Calculated properties

According to r2SCAN, a neutral Al vacancy in KNa3Al4Te6 in C2/m has a net moment change per monovacancy (ΔM_vac) of 0.00 μB. At the r2SCAN level, the neutral C vacancy in ZrTaC in F-43m shows a net moment change per monovacancy (ΔM_vac) of 0.00 μB. According to r2SCAN+rVV10, the neutral Te vacancy in MoTe6O6F30 in P-1 has a net moment change per monovacancy (ΔM_vac) of 0.00 μB. At the r2SCAN level, a neutral Bi vacancy in SrSn2Bi in R-3m shows a net moment change per monovacancy (ΔM_vac) of 0.00 μB.